Computed values

| formula | symmetry | method | result |
|---|---|---|---|
| tetragonal Hf5As4 | I4/m | PET-OMAD-S (machine-learned potential) | lowest optical phonon at the zone centre (negative if imaginary) 66.94 cm⁻¹ |
| tetragonal CoPd2Ti | P4/mmm | MS2 | density of states within about 0.2 eV of the Fermi level 0.365 states/eV per atom; mean Fermi velocity 3.045 10⁵ m/s; spin polarisation near the Fermi level -85.08 %; largest spin moment on one atom 1.447 μB |